First-principles data

When an O atom (neighbours Zn at 1.84 Å (which has 3 O), Ga at 1.85 Å (4 O), Zn at 1.89 Å (3 O); 2.8 Å from the defect) at an O vacancy (charge +2; the missing O was bonded to 1 In and 3 Zn; nearest metals In at 2.2 Å, Zn at 2.3 Å, Zn at 2.4 Å, Zn at 2.5 Å and Ga at 3.6 Å) in low-density non-crystalline InGaZnO4 (mass density 5.24 g/cm³) (broadening width 1 eV, energies corrected to reproduce the experimental peak in ZnO) is calculated with r²SCAN with a full core hole (remark: such values missed their lab check; a learned potential made the glass; includes a lasting rearrangement of the glass), the oxygen K-edge XAS onset (0.25 Mb cross-section threshold) is 532.15 eV, the centre of gravity of the oxygen K-edge X-ray absorption spectrum over 528–548 eV is 538.83 eV, the energy of the 1st of 3 peaks in the oxygen K-edge X-ray absorption spectrum is 535.0 eV, the O K-edge absorption peak energy (2nd of 3 peaks) is 540.9 eV and the O K-edge XANES peak position (peak 3 of 3) is 543.5 eV.